{"formula": "monoclinic Pb4O(PO4)2", "sg": "#14", "xc": "r2SCAN", "energy of formation [eV/atom]": -1.97}
{"formula": "rhombohedral MgAs2Te4", "sg": "#166", "xc": "r2SCAN + spin-orbit coupling", "valence spin splitting [meV]": 0.00, "valence spin splitting coefficient α [eV Å]": 0.00, "conduction spin splitting [meV]": 0.00, "conduction spin splitting coefficient α [eV Å]": 0.00}
{"formula": "orthorhombic ordered Sr0.5Ca0.5Cu2", "sg": "#71", "xc": "r2SCAN", "remark": "metallic, and in good metals electrons carry most of the heat", "bulk over shear modulus": 2.23, "longitudinal sound speed [km/s]": 4.15, "transverse sound speed [km/s]": 2.20, "mean sound speed [km/s]": 2.45, "Debye temperature [K]": 266, "minimum lattice thermal conductivity [W/(m K)]": 0.63}
{"formula": "hexagonal FeNi", "sg": "#194", "xc": "r2SCAN", "unscreened plasma energy of free electrons [eV]": 6.74, "least unscreened plasma energy over polarisations [eV]": 6.24, "lowest plasmon [eV]": 9.77, "plasmonic quality −ε1/ε2 at 633 nm": 0.33, "sunlight absorbed by an opaque piece [%]": 33, "daylight through a 10 nm film [%]": 21}